Calculated properties

Compound & Space group & System & Method & Remark & Result \\
\hline
Sr4CrTaO8 & Cmmm & - & r²SCAN+U & - & maximum phonon wavenumber 866 cm⁻¹; phonon band centre 303 cm⁻¹; T$_{D}$ derived from the average phonon frequency 582 K; widest gap in the phonon density of states 36 cm⁻¹; zero-point vibrational energy (ZPVE) 56.4 meV/atom; isochoric specific heat capacity (298 K) 0.400 J/g·K \\
CaTa$_{2}$O$_{6}$ (calcium metatantalate) & C2/m, #12 & for T = 600 K & DFT (r2SCAN) & - & phonon thermal conductivity 3.9 W/(m·K); phonon thermal conductivity of the isotopically pure crystal 3.9 W/(m·K); κ$_{L}$ at 100 nm grain size 3.1 W/(m·K); thermal diffusivity α (lattice only) 1.4 mm²/s; isochoric heat capacity per unit volume 2.76 MJ/(m³ K); heat-capacity-weighted mean anharmonic linewidth relative to frequency (%) 4.0 \\
NdTeCl & P4/nmm & at 600 K & r²SCAN+rVV10 & - & ω at 50% κ$_{ph}$ accumulation (100 nm grains) 75 cm⁻¹; ω at 90% κ$_{ph}$ accumulation (100 nm grains) 198 cm⁻¹ \\
KZnP & P63/mmc & at 600 K & DFT (r2SCAN) & - & lattice thermal conductivity along the a axis within a single 100 nm grain 2.9 W/(m·K); lattice thermal conductivity κ$_{L}$ of an individual 100 nm crystallite along the b axis 2.9 W/(m·K); lattice thermal conductivity along the c axis within a single 100 nm grain 1.0 W/(m·K) \\
monoclinic InPO$_{4}$·2H$_{2}$O & - & - & DFT (r2SCAN) & - & maximum phonon wavenumber 3464 cm⁻¹; highest zone-centre LO frequency 3464 cm⁻¹; phonon band centre 865 cm⁻¹; T$_{D}$ derived from the average phonon frequency 1659 K; widest gap in the phonon density of states 1463 cm⁻¹; zero-point vibrational energy (ZPVE) 160.8 meV/atom \\
ferroelectric tin hypothiodiphosphate & - & for T = 300 K & r²SCAN+rVV10 & - & cubic force at classical thermal amplitudes (% of harmonic) 16; four-phonon scattering as a percentage of all scattering of heat-carrying phonons 19; percentage contribution of tunneling to thermal conductivity 28 \\
Mo1 O6 Sc3 & R-3, #148 & - & r²SCAN+U & - & Sc RMS displacement per axis at 0 K 0.040 angstrom; Mo RMS displacement per axis at 0 K 0.031 angstrom; O RMS displacement per axis at 0 K 0.054 angstrom \\
MgS (magnesium sulphide) & R3m, #160 & for T = 600 K & DFT (r2SCAN) & - & wavenumber below which vibrational modes carry 50% of the heat current 97 cm⁻¹; wavenumber below which vibrational modes carry 90% of the heat current 191 cm⁻¹ \\
In2 Ni1 O6 Sn1 & R3, #146 & - & r²SCAN+U & - & Ni RMS displacement per axis at 298 K 0.067 angstrom; In RMS displacement per axis at 298 K 0.064 angstrom; Sn RMS displacement per axis at 298 K 0.058 angstrom; O RMS displacement per axis at 298 K 0.073 angstrom \\
Bi1 Se1 Te1 & C2/m, #12 & for T = 300 K & r²SCAN+rVV10 & - & κ$_{ph}$ ∥ a 1.1 W/(m·K); lattice contribution to the b-axis thermal conductivity 2.4 W/(m·K); LTC along the c-axis 1.2 W/(m·K) \\
Hf1 La2 O6 Sr1 & R3, #146 & for T = 300 K & DFT (r2SCAN) & - & median mean free path of heat-carrying phonons 69 nm; median v$_{g}$ (heat carriers) 2.6 km s⁻¹; τ$_{median}$ of heat-conducting phonons 19 ps \\
Rb2 Te5 & C2/m, #12 & for T = 300 K & r²SCAN+rVV10 & - & wavenumber below which vibrational modes carry 50% of the heat current 28 cm⁻¹; wavenumber below which vibrational modes carry 90% of the heat current 87 cm⁻¹ \\
3R-MoS2 & R3m & - & r²SCAN + SOC & The undoped crystal's own electrons and holes change the coefficient by 10 μV/K or more up to 10¹⁸ per cm³ at 900 K, and the second set's often at heavier doping and lower temperature too. Those values hang on the gap, and on giving electrons and holes the same relaxation time. r2SCAN usually makes a gap too narrow. HSE06 gives these bands a gap of 1.41 eV & a-axis electrical conductivity per relaxation time σ/τ of the undoped material at 600 K 0.00068 ×10¹⁸ per Ω m s; a-axis electrical conductivity per relaxation time σ/τ of the undoped material at 900 K 0.031 ×10¹⁸ per Ω m s; undoped electrical conductivity over relaxation time along the c axis at 600 K 0.00040 ×10¹⁸ per Ω m s; undoped electrical conductivity over relaxation time along the c axis at 900 K 0.020 ×10¹⁸ per Ω m s \\
La1 P1 Se4 & P2$_{1}$/m, #11 & - & hybrid DFT (HSE06) & - & ε$_{∞}$ 5.70; refraction index 2.39; birefringence Δn 0.314; reflectance in the transparent region below the gap 0.168; electronic polarizability α$_{e}$ 25.1 Å³ per formula unit \\
Nd1 Se2 Tl1 & R-3m, #166 & - & r²SCAN + SOC & - & thermoelectric power of the undoped crystal at 900 K with density-of-states scattering 734 μV K⁻¹ \\
half-Heusler HoPtBi & - & - & hybrid DFT (HSE06) & - & intrinsic S at 300 K 43 μV K⁻¹; intrinsic S at 600 K 46 μV K⁻¹; intrinsic S at 900 K 43 μV K⁻¹ \\